Calculated properties

When SrGeIrO6 (P-31c) is calculated with DFT-r2SCAN, the mean Bader charge (Sr) is 1.71 e, the mean Bader charge (Ge) is 2.51 e, the mean Bader charge (Ir) is 2.27 e and the mean Bader charge (O) is -1.08 e.

When NiIr2 (C2/m) is calculated with DFT-r2SCAN, the mean Bader charge (Ni) is 0.30 e and the mean Bader charge (Ir) is -0.15 e.

When Ga2Hf5N3 (R-3m) is calculated with DFT-r2SCAN, the mean Bader charge (Ga) is -1.10 e, the mean Bader charge (Hf) is 1.64 e and the mean Bader charge (N) is -1.99 e.

We ran DFT-r2SCAN on CaYPdCu (Amm2) and found that its mean Bader charge (Ca) is 1.32 e, its mean Bader charge (Y) is 1.57 e, its mean Bader charge (Pd) is -1.71 e and its mean Bader charge (Cu) is -1.19 e.

When KCmSiSe4 (P2_1) is calculated with r2SCAN+rVV10, the mean Bader charge (K) is 0.84 e, the mean Bader charge (Cm) is 1.80 e, the mean Bader charge (Si) is 2.26 e and the mean Bader charge (Se) is -1.23 e.

We ran DFT-r2SCAN on Co3RhAs4 (Pm) and found that its mean Bader charge (Co) is 0.22 e, its mean Bader charge (Rh) is -0.15 e and its mean Bader charge (As) is -0.13 e.

When Zr3NiIrCuAl3 (P-6) is calculated with DFT-r2SCAN, the mean Bader charge (Zr) is 1.56 e, the mean Bader charge (Ni) is -3.05 e, the mean Bader charge (Ir) is -3.16 e, the mean Bader charge (Cu) is -1.77 e and the mean Bader charge (Al) is 1.10 e.

When Ag2BiAlSe4 (Pmn2_1) is calculated with r2SCAN+rVV10, the mean Bader charge (Ag) is 0.33 e, the mean Bader charge (Bi) is 1.13 e, the mean Bader charge (Al) is 2.22 e and the mean Bader charge (Se) is -1.00 e.

When Sr4ZrN4 (P-1) is calculated with DFT-r2SCAN, the mean Bader charge (Sr) is 1.41 e, the mean Bader charge (Zr) is 2.10 e and the mean Bader charge (N) is -1.94 e.

When U2NpO6 (P-3m1) is calculated with r2SCAN+U, the mean Bader charge (U) is 2.64 e, the mean Bader charge (Np) is 2.56 e and the mean Bader charge (O) is -1.31 e.

When Na2YSbTe4 (P2/m) is calculated with r2SCAN+rVV10, the mean Bader charge (Na) is 0.85 e, the mean Bader charge (Y) is 1.87 e, the mean Bader charge (Sb) is 0.75 e and the mean Bader charge (Te) is -1.08 e.

We ran DFT-r2SCAN on FePt2Be (P4/mmm) and found that its mean Bader charge (Fe) is 0.79 e, its mean Bader charge (Pt) is -1.21 e and its mean Bader charge (Be) is 1.63 e.

When Mg14ZnBi (P-6m2) is calculated with DFT-r2SCAN, the mean Bader charge (Zn) is -2.58 e and the mean Bader charge (Bi) is -2.59 e.

When KMnFeCl6 (P312) is calculated with r2SCAN+U+rVV10, the mean Bader charge (K) is 0.88 e, the mean Bader charge (Mn) is 1.47 e, the mean Bader charge (Fe) is 1.70 e and the mean Bader charge (Cl) is -0.67 e.

We ran DFT-r2SCAN on CsEu(SeO4)2 (R-3) and found that its mean Bader charge (Cs) is 0.92 e, its mean Bader charge (Eu) is 2.24 e, its mean Bader charge (Se) is 2.99 e and its mean Bader charge (O) is -1.14 e.

When Ca2Rh3CuAs4 (P-4m2) is calculated with DFT-r2SCAN, the mean Bader charge (Ca) is 1.43 e, the mean Bader charge (Rh) is -0.52 e, the mean Bader charge (Cu) is 0.13 e and the mean Bader charge (As) is -0.36 e.